First-principles data

With DFT-r2SCAN, we obtain for IrSi₂ (331) (space group Fm3̄m) a vacuum work function of 4.9 eV.

Calculations on the (10-10) surface of Sc2NbNi9 (space group P63/mmc) (no spin) with DFT-r2SCAN yield a surface energy γ of 2.3 J/m².

With DFT-r2SCAN, we obtain for K₂BaF₄ (100) (space group I4₁/amd) a surface energy γ of 0.4 J/m².

With DFT-r2SCAN, we obtain for ordered Sc₃.₅In₁.₅N (space group I4/mmm) a total magnetic moment per atom of 0.0 Bohr magnetons per atom.

Calculations on wurtsalt ZnZrN₂ with DFT-HSE06 yield a calculated lowest direct bandgap of 3.93 eV.

Calculations on Ti₅Si₂C₃ MAX phase with DFT-r2SCAN yield a formation enthalpy of -0.9 eV atom⁻¹.

With DFT (r2SCAN), we obtain for Mg4VO5 (space group C2/m) (start: r²SCAN) a starting DFT (r2SCAN) gap for G0W0 of 2.15 eV.

Calculations on the (111) surface of Mn5Fe (space group Cmmm) with DFT-r2SCAN yield a surface energy γ of 2.0 J/m².

With r2SCAN with spin-orbit coupling in second variation, we obtain for GdTe₂ (space group P4/nmm) an orbital moment m_L of the most magnetic atom calculated with r²SCAN of 0.040 μ_B.

Calculations on 8H-SiC (101̄1) (space group P6₃mc) with DFT-r2SCAN (remark: may be polar) yield a surface energy γ of 3.7 J/m². Experiment gives SiC (hexagonal, P63mc) a mean surface energy of 3 J/m².

Calculations on La3ScO6 (space group R-3) with a fit to the RPA's screening (on r2SCAN's bands) yield a screening wavenumber of 1.37 Å⁻¹.

With r2SCAN+U, we obtain for Mn₂GaO₂(BO₃) (space group Pbam) a calculated lowest direct bandgap of 2.25 eV.

With DFT-r2SCAN, we obtain for Ti₂Cr₄Si₅ (space group Ibam) a total magnetic moment per atom of 0.0 Bohr magnetons per atom.

Calculations on the (010) surface of Ni5Al3 (space group Cmmm) (no spin) with DFT-r2SCAN yield a surface energy γ of 2.2 J/m².

Calculations on Mn₆Co₆Ga₃Ge (space group R3̄m) with DFT-r2SCAN (remark: the magnetic order is undecided) yield a total magnetic moment per atom of 0.7 Bohr magnetons per atom.

Calculations on Fe₄Al₃Ge (space group Pmmm) with DFT-r2SCAN yield a K_0 of 133 GPa.

With r2SCAN+rVV10, we obtain for Ti3Zn2Ga (space group P4/mmm) a K_0 of 121 GPa.

With DFT-r2SCAN, we obtain for NaSbTe₂ (space group R3̄m) a shear elastic modulus of 19 GPa and an E of 47 GPa.

Calculations on CrGeO4 (space group I41md) with r2SCAN+U yield a total magnetic moment per atom of 0.3 Bohr magnetons per atom.

With r2SCAN+U, we obtain for CoMnV₄O₁₂ (space group C2) a maximum local magnetic moment of 4.10 μ_B, a magnetisation μ_0M of 0.38 T and an energetic preference for ferromagnetism over the lowest-lying alternative ordering of 1 meV per magnetic atom.

With r2SCAN+U, we obtain for α-Cu₃V₂O₈ (space group P1̄) a maximum local magnetic moment of 0.72 μ_B, a magnetisation μ_0M of 0.00 T and an energetic preference for ferromagnetism over the lowest-lying alternative ordering of -5 meV per magnetic atom.

Calculations on GaO (space group Imm2) with DFT-HSE06 yield a calculated E_g of 2.8 eV.

With r2SCAN+rVV10, we obtain for ZrTaP (space group Pnma) a theoretical density of 9.97 g/cm³, a decomposition energy (negative if stable) of -67 meV/atom, an energy of cohesion of 7.11 eV atom⁻¹ and an electronic density of states at the Fermi level N(E_F) of 0.44 per eV per atom.

Calculations on Sc₃In₅ (space group Cmmm) with DFT-r2SCAN yield a volume per atom of 22 Å³ per atom.